Q: What does HSE06 give for BaNiGa2 in #63?
A: The electronic density of states near the Fermi level (within about 0.4 eV) is 0.432 states/eV per atom.

Task: estimate the MGGAC result for the point defect N_C (site 3 of 4) in ZrTi5C6 in #123 (1 of 24 replaced).
Answer: electronic density of states near the Fermi level (within about 0.4 eV) 0.131 states/eV per atom

Q: What does r²SCAN+rVV10 give for the point defect V_N^0 (next to 6 Ti) in CrTi2NbN4 in #160 (32-atom supercell)?
A: The electronic density of states near the Fermi level (within about 0.4 eV) is 0.373 states/eV per atom, the electron spin polarization in an energy window around EF is 5.94 % and the maximum site-projected spin moment is 2.479 μB.

Task: estimate the PBEsol result for the point defect V_Sc^0 in Sr2ScPt4Zn3 in #115 (40-atom supercell).
Answer: electronic density of states near the Fermi level (within about 0.4 eV) 0.390 states/eV per atom

Task: estimate the r²SCAN result for the point defect V_In^0 in Heusler CeCu2In (32-atom supercell).
Answer: electronic density of states near the Fermi level (within about 0.4 eV) 0.770 states/eV per atom, electron spin polarization in an energy window around EF 46.03 % and maximum site-projected spin moment 0.816 μB

Task: estimate the optPBE-vdW result for Ca2LaCu in P4mm.
Answer: electronic density of states near the Fermi level (within about 0.4 eV) 1.152 states/eV per atom

Q: What does mTASK give for the point defect Nb_Ta^0 (site 1 of 2) in ordered Ta0.75Nb0.25W in #47 (32-atom supercell)?
A: The electronic density of states near the Fermi level (within about 0.4 eV) is 0.685 states/eV per atom.

Q: What does PBEsol give for LaNi4Cu in #216?
A: The electronic density of states near the Fermi level (within about 0.4 eV) is 1.018 states/eV per atom.

Task: estimate the r²SCAN result for a neutral Mo-on-S antisite (next to 1 Re and 2 Ti) in a sheet of TiMoReS6 (27-atom cell).
Answer: electronic density of states near the Fermi level (within about 0.4 eV) 0.131 states/eV per atom

Task: estimate the LDA result for the point defect Y_Zn^0 in YSc2Zn in #123 (32-atom supercell).
Answer: electronic density of states near the Fermi level (within about 0.4 eV) 1.365 states/eV per atom

Q: What does BEEF-vdW give for MgPd6Zn5 in Cmmm?
A: The electronic density of states near the Fermi level (within about 0.4 eV) is 0.267 states/eV per atom.

Q: What does r²SCAN+SOC give for the point defect Si_Ge in BaIrGe in #129 (1 of 16 replaced)?
A: The electronic density of states near the Fermi level (within about 0.4 eV) is 0.545 states/eV per atom.

Task: estimate the PBEsol result for Si substituting for Nb (next to 5 Au and 9 Nb) in Nb3Au2 in I4/mmm (16.7% Si).
Answer: electronic density of states near the Fermi level (within about 0.4 eV) 0.723 states/eV per atom

Task: estimate the r²SCAN+SOC result for the point defect Zr_Te^0 (next to 2 Ti and 1 Zr) in a sheet of Zr2TiTe6 (27-atom supercell).
Answer: electronic density of states near the Fermi level (within about 0.4 eV) 0.535 states/eV per atom

Q: What does PBEsol give for L12 VRh3?
A: The electronic density of states near the Fermi level (within about 0.4 eV) is 0.767 states/eV per atom.

Q: What does HSE06 give for a neutral Ru vacancy in RuAg2Zn5 in Fmmm (32-atom cell)?
A: The electronic density of states near the Fermi level (within about 0.4 eV) is 0.267 states/eV per atom.